DFT results

At the r2SCAN+rVV10 on rescaled PBEsol geometries level, adsorbed atomic N on the (100) surface of Cu in Fm-3m (unreconstructed, with the step along [011], on the vicinal (9 -1 1) surface with terraces 11.4 Å wide, one N per 7.6 Å of step, with N at the step, bonded to 2 Cu of the step's edge and 2 Cu of the terrace) (remark: not checked against measurements) shows an energy relative to its best terrace site of 0.07 eV.